orthorhombic Sr₂YAgCu₂O₇ [Ima2, orthorhombic] | r²SCAN+U | total magnetic moment per atom 0.00 μB/atom
Li2Cr2SnO6 [Cmce] | r²SCAN+U | total magnetic moment per atom 0.00 μB/atom